Computed values

DFT-PBEsol gives the (100) surface of β-GaAlO3 (C2/m) (5.9 Å film) an ionization potential of 6.94 eV.

PBEsol+D3(BJ) gives the (010) surface of bismuth selenochloride (Pnma) (film thickness 8.3 Å) an ionization potential of 5.60 eV.

PBE+D3 gives a sheet of Al3 B1 N4 an ionization potential of 5.31 eV.

rSCAN predicts that a sheet of boron nitride has an ionization potential of 6.09 eV.

DFT-PBE gives the (11-20) surface of GaAlNAs (P3m1) (7.2 Å film) an ionization potential of 5.03 eV.

hybrid DFT (HSE06) gives the (11-20) surface of ordered AlP0.5As0.5 (P3m1) (film thickness 9.9 Å) an ionization potential of 6.02 eV.

DFT (LDA) gives the (110) surface of ordered Sn0.5Si0.5O2 (I41/amd) (film thickness 4.6 Å) an ionization potential of 8.26 eV.

r²SCAN+D4 predicts that a sheet of Sb2SSeTe (R3m) (2 layers) (remark: doubtful) has an ionization potential of 5.96 eV.

optB86b-vdW gives the (11-20) surface of wurtzite aluminum phosphide (film thickness 9.7 Å) an ionization potential of 5.93 eV.

hybrid DFT (HSE06) predicts that the (11-20) surface of Al1 As2 In4 P3 (R3m) (film thickness 4.2 Å) has an ionization potential of 5.82 eV.

DFT (LDA) predicts that a sheet of Cl5 I1 Mg3 (P31m) (1 monolayer) has an ionization potential of 7.31 eV.

rev-vdW-DF2 predicts that a sheet of Br4 Pb1 Sn1 (C2/m) (1 monolayer) has an ionization potential of 6.70 eV.

In the lab, ZnSe (F-43m) shows an ionisation energy of 6.7 eV (approximate value). DFT (r2SCAN) gives the (11-20) surface of wurtzite zinc selenide (P63mc) (film thickness 8.0 Å) an ionization potential of 6.13 eV.

DFT (LDA) gives a (100) film of ZrO2 (about 8 Å thick, with S for the outermost O) an ionization potential of 6.74 eV.

r²SCAN+D3(BJ) gives a sheet of Bi6Te5SSe3 (remark: doubtful) an ionization potential of 6.21 eV.

HSE03 predicts that a (11-20) film of Al1 B1 N2 (slab thickness ca. 7 Å, Miller indices {110} in the underlying cubic lattice, As substitution at the outermost Al positions) has an ionization potential of 6.28 eV.

hybrid DFT (HSE06) gives a niobium substitutional on hafnium (NbHf) (next to 1 S and 5 Se) in a sheet of Hf2 S2 Se4 Zr1 (substitution level 1/6) an ionization potential of 5.87 eV.

DFT-PBE gives the (100) surface of Cu2 Mg1 O3 (Pmmn) (film thickness 8.1 Å) an ionization potential of 4.61 eV.

HSE06@PBE gives the (11-20) surface of ordered CdSe0.5Te0.5 (P3m1) (film thickness 9.1 Å) an ionization potential of 6.06 eV.

rev-vdW-DF2 gives a sheet of O1-nickel dioxide (P-3m1) (1 monolayer) an ionization potential of 8.45 eV.

PW91 predicts that the (100) surface of strontium hydride bromide (P4/nmm) (film thickness 12.5 Å) has an ionization potential of 5.24 eV.

HSE06@PBE predicts that the (001) surface of B-tantalum pentoxide (C2/c) (film thickness 5.4 Å) has an ionization potential of 8.64 eV.

DFT (LDA) predicts that a sheet of PbBr2 (Cmce) (2 layers) has an ionization potential of 6.83 eV.

As measured, the (110) surface of InSb (F-43m) has an ionisation energy of 4.84 eV (single crystal, (110) face, 1x1 surface). hybrid DFT (HSE06) gives the (110) surface of indium antimonide-I (film thickness 13.9 Å) an ionization potential of 4.88 eV.

r²SCAN+rVV10 gives a sheet of 2H-lead iodide (number of layers: 2) an ionization potential of 6.54 eV.

DFT-PBE gives the (100) surface of ordered In0.8Al0.2P (Imm2) (film thickness 4.1 Å) an ionization potential of 5.54 eV.

DFT (LDA) predicts that the (10-10) surface of Se1 Sn3 Te2 (P-3m1) (film thickness 11.3 Å) has an ionization potential of 4.54 eV.

Experimentally, KCl (Fm-3m) has an ionisation energy of 8.72 eV (photoelectric threshold). DFT-PBEsol predicts that the (001) surface of sylvite (potassium chloride) (film thickness 12.5 Å) has an ionization potential of 6.25 eV.

hybrid DFT (HSE06) gives the (110) surface of chalcopyrite-type zinc germanium phosphide (film thickness 5.8 Å) an ionization potential of 5.87 eV.

HSE06@PBE predicts that the (010) surface of ordered Ge0.5Si0.5O2 (P21/c) (film thickness 8.6 Å) has an ionization potential of 9.84 eV.

hybrid DFT (HSE06) predicts that the (11-20) surface of ordered Sc0.5Al0.5N (R3m) (film thickness 9.8 Å) has an ionization potential of 4.85 eV.

DFT-PBE predicts that the (110) surface of ordered Sn0.5Ge0.5 (F-43m) (11.0 Å thick hydrogen-passivated film) has an ionization potential of 4.49 eV.